DFT results

spinel cadmium gallate / GFN1-xTB (tight binding) / atomic volume: 12.3 Å3/atom
Mn2AlP3 in P-6m2, at 9 GPa / DFT-LDA / electronic DOS in a window of about ±0.2 eV centered on the Fermi energy: 0.765 states/eV per atom
Fe3Sn2 in R-3m / DFT (PBEsol) / unit-cell parameter a: 5.248 Å / c lattice constant: 19.44 Å / mass density: 8.702 g/cm³ / average nearest-neighbor distance ⟨d_NN⟩: 2.569 Å; vs lab value: a = 5.344, c = 19.845 Å (rhombohedral)
wurtzite ZnS in P63mc, +2.4% biaxial strain in the (0001) plane, other dimensions held / HSE06@PBE / calculated minimum direct band gap: 2.981 eV; vs lab value: unstrained ZnS (2H, P63mc): band gap = 3.91 eV (2 K, gap at Gamma)